First-principles data

HSE06 predicts that Pb₃TeO₄I₂ (C2) has a calculated widest gap near the Fermi level of 2.597 eV and a calculated gap between filled and empty levels of 2.597 eV.
r²SCAN+D3(BJ) predicts that stibnite antimony trisulfide has a calculated smallest direct gap of 1.590 eV. As measured, it has a smallest direct gap of 1.72 eV (single crystal, direct, optical absorption).
EAM (force field) predicts that Co12NiPd3 (P-6m2) has a bulk modulus of 178 GPa.
HSEsol gives the (100) surface of SrFeB (P4/nmm) (7.4 Å thick) (remark: doubtful) a work function of 3.16 eV.
r²SCAN+rVV10 predicts that the point defect Ru_{Rh} in Rh₂Pd (I4/mmm) (1-in-18 replacement) has a density of states within about 0.4 eV of the Fermi level of 1.501 states/eV per atom.
GAM predicts that Li2CuAs (P-3m1) has a density of states within about 0.4 eV of the Fermi level of 0.074 states/eV per atom.
HSE06 gives the point defect V_{Ga}× (site 1 of 4) in MgIn₂Ga₉ (P4/mmm) (24-atom supercell, referenced to the pure elements) (remark: doubtful: it includes the strain energy of another functional's geometry) a defect formation energy of 0.14 eV.
HSE06 predicts that the (11-20) surface of Ga3BN2P2 (P3m1) (5.0 Å film) has an electron affinity of 3.97 eV.
PBEsol+DMFT predicts that full-Heusler Co₂FeAl has a largest lasting moment of a d shell in the paramagnet of 2.565 μB and a largest instantaneous moment of a d shell of 2.777 μB.
LDA gives the (001) surface of NbAu₂ (Cmcm) (7.2 Å thick) (remark: doubtful: it includes the strain energy of another functional's geometry) a surface energy of 1.62 J/m2.
r2SCAN gives the point defect Cd_{Bi} (site 3 of 4) in Bi₄Ta₂O₁₁ (P-1) (1-in-8 replacement) a net spin moment of the cell of 1 μB and a largest spin moment on one atom of 0.165 μB.
PBEsol predicts that TaIr₂ (Cmmm) has a lowest optical phonon at the zone centre (negative if imaginary) of 75.86 cm⁻¹.
r2SCAN predicts that Na substituting for Ca (8-fold site) in Ca2Ir2GaSi (P4mm) (1 in 8) has a density of states within about 0.4 eV of the Fermi level of 0.345 states/eV per atom.
r2SCAN gives Cs₂MgBr₃Cl (Immm) a mean electron mass of 0.39 m_e.
HSE06 gives LiZrCoGe (F-43m) a calculated widest gap near the Fermi level of 1.716 eV and a calculated gap between filled and empty levels of 1.716 eV.
PBEsol gives the (10-10) surface of CrRu₂ (P6₃/mmc) (10.7 Å thick) a work function of 4.32 eV.